| Formula | Symmetry | Functional | Result |
|---|---|---|---|
| Pd | Fm-3m | PBE+rVV10L | mean carrier speed at the Fermi energy 2.929 10⁵ m/s |
| L10 NiCu | P4/mmm | PBEsol | mean carrier speed at the Fermi energy 2.836 10⁵ m/s |
| TiTaRu2 | Fm-3m | r²SCAN+rVV10 | mean carrier speed at the Fermi energy 3.483 10⁵ m/s |
| Heusler Co2FeIn | - | PBEsol | mean carrier speed at the Fermi energy 5.556 10⁵ m/s; highest spin magnetic moment among all atomic sites 2.776 Bohr magnetons |